Calculated properties

When neutral antisite Ag on the Mg sublattice in ZnAg3Sc2Mg2 (space group #115) (32-atom host supercell) is calculated with PBEsol, the density of states within about 0.4 eV of the Fermi level is 0.589 states/eV per atom.

We ran TM on S substituting for F (site 1 of 2) in TlHg2WF6 (space group #71) (1 out of 18) and found that its density of states within about 0.4 eV of the Fermi level is 0.750 states/eV per atom.

We ran r2SCAN+SOC on the neutral Ag self-interstitial in Cu2Ag7 (space group #12) (36-atom host supercell) and found that its density of states within about 0.4 eV of the Fermi level is 0.243 states/eV per atom.

When B2 RuAl (space group Pm-3m) is calculated with AM05, the density of states within about 0.4 eV of the Fermi level is 0.766 states/eV per atom.

When a neutral Pd vacancy in RhPdCu6 (space group P4/mmm) (32-atom cell) is calculated with PBEsol, the density of states within about 0.4 eV of the Fermi level is 0.707 states/eV per atom.

When Nb substituting for Ta in TaTi7C4 (space group #160) (1 out of 4) is calculated with PBEsol, the density of states within about 0.4 eV of the Fermi level is 0.572 states/eV per atom.

We ran r²SCAN on Ni8RhIrW2 (space group #115) and found that its density of states within about 0.4 eV of the Fermi level is 0.996 states/eV per atom and its energy of mixing from WRhNi4 and WIrNi4 in the F-43m structure is 0.495 meV/atom.

When a neutral Nb vacancy in NbWS4 (space group P1) (36-atom cell) is calculated with HSE12s, the density of states within about 0.4 eV of the Fermi level is 0.404 states/eV per atom.

We ran PBEsol on Ta substituting for vanadium (next to 3 N) in Ga2V8C3N3 (space group #164) (4.17% Ta doping) and found that its density of states within about 0.4 eV of the Fermi level is 0.597 states/eV per atom.

When Sc4MoAl3 (space group Fmmm) is calculated with HSE06 (remark: doubtful: the average over energy may be far from the value at the Fermi level itself, and can even change the other way), the density of states within about 0.4 eV of the Fermi level is 0.397 states/eV per atom.

When Tl2WMoO8 (space group #71) is calculated with AM05, the density of states within about 0.4 eV of the Fermi level is 0.319 states/eV per atom and the energy of mixing from MoTlO4 and WTlO4 in the Cmmm structure is -4.112 meV/atom.

When Cu substituting for Pd (next to 12 Pd) in Pd7Mn (space group #225) (1 out of 28) is calculated with HSE06 (remark: not the ground state), the density of states within about 0.4 eV of the Fermi level is 0.475 states/eV per atom, the spin polarisation near the Fermi level is -60.42 % and the largest spin moment on one atom is 4.543 μB.

We ran r²SCAN on F substituting for B in Co2HfB2 (space group #139) (1 out of 10) and found that its density of states within about 0.4 eV of the Fermi level is 0.529 states/eV per atom.

When a neutral Mg-on-Ga antisite in MgLaGa2Al (space group I-4m2) (25-atom cell) is calculated with r²SCAN, the density of states within about 0.4 eV of the Fermi level is 0.371 states/eV per atom.

When neutral antisite Hf on the Ta sublattice (site 2 of 3) in Ta5HfC6 (space group #164) (48-atom host supercell) is calculated with r2SCAN+SOC, the density of states within about 0.4 eV of the Fermi level is 0.289 states/eV per atom.

We ran r²SCAN on a neutral missing Sb atom (10-fold site) in Hf5Sb3 (space group #69) (32-atom host supercell) and found that its density of states within about 0.4 eV of the Fermi level is 0.606 states/eV per atom.

We ran SOGGA11 on Pd substituting for Ta in AlCo2Ta (space group #225) (1 out of 8) and found that its density of states within about 0.4 eV of the Fermi level is 0.753 states/eV per atom, its spin polarisation near the Fermi level is 2.94 %, its net spin moment of the cell is 10.12 μB and its largest spin moment on one atom is 0.656 μB.

When neutral antisite Al on the Cu sublattice (next to 8 Pt and 4 Ru) in AlCu2Pt4Ru (space group #123) (32-atom host supercell) is calculated with r²SCAN, the density of states within about 0.4 eV of the Fermi level is 0.827 states/eV per atom.

We ran r²SCAN on a neutral missing Ba atom (11-fold site) in IrBa8O2 (space group #2) (33-atom host supercell) and found that its density of states within about 0.4 eV of the Fermi level is 0.851 states/eV per atom.

We ran rev-vdW-DF2 on Ti3Ag3S8 (space group R-3m) and found that its density of states within about 0.4 eV of the Fermi level is 0.367 states/eV per atom.

When Ga5Pd (space group #140) is calculated with LDA (remark: doubtful), the density of states within about 0.4 eV of the Fermi level is 0.251 states/eV per atom.

When Pt substituting for Co (next to 6 Al and 6 Co) in Co2Cu5Al5 (space group P3m1) (16.7% Pt) is calculated with r²SCAN, the density of states within about 0.4 eV of the Fermi level is 0.387 states/eV per atom, the spin polarisation near the Fermi level is -13.60 %, the net spin moment of the cell is 6.122 μB and the largest spin moment on one atom is 1.444 μB.

When As substituting for Ge (5-fold site) in PtPdCaGe2 (space group #67) (1 out of 12) is calculated with PBEsol, the density of states within about 0.4 eV of the Fermi level is 0.474 states/eV per atom.

When N substituting for C (next to 6 W) in W2NbC3 (space group #187) (1 out of 12) is calculated with r²SCAN, the density of states within about 0.4 eV of the Fermi level is 0.295 states/eV per atom.

When neutral antisite N on the P sublattice in Al2In2N3P (space group #6) (32-atom host supercell) is calculated with PBEsol, the density of states within about 0.4 eV of the Fermi level is 0.058 states/eV per atom.

We ran r²SCAN on P substituting for Se (site 2 of 2) in Pt3Se4 (space group #166) (1 out of 16) and found that its density of states within about 0.4 eV of the Fermi level is 0.294 states/eV per atom.

We ran MS-B86bl on P substituting for Si (next to 1 Si and 3 Sn) in Si2GeSn (space group R-3m) (1 in 16) and found that its density of states within about 0.4 eV of the Fermi level is 0.180 states/eV per atom.

When Au substituting for Mn in Cu3Au-type Ni3Mn (1 out of 8) is calculated with r2SCAN+rVV10, the density of states within about 0.4 eV of the Fermi level is 0.730 states/eV per atom, the spin polarisation near the Fermi level is -38.49 %, the net spin moment of the cell is 40.91 μB and the largest spin moment on one atom is 3.638 μB.

When Ru substituting for Co in CoRhW2 (space group #139) (1 out of 8) is calculated with optB86b-vdW, the density of states within about 0.4 eV of the Fermi level is 0.643 states/eV per atom.

When W3S2 (space group #139) is calculated with rVV10, the density of states within about 0.4 eV of the Fermi level is 0.773 states/eV per atom.

When the neutral B self-interstitial in CoW3B3 (space group #63) (42-atom host supercell) is calculated with BEEF-vdW, the density of states within about 0.4 eV of the Fermi level is 0.391 states/eV per atom.

We ran PBEsol on V2Ta2GeSi (space group #99) and found that its density of states within about 0.4 eV of the Fermi level is 0.562 states/eV per atom.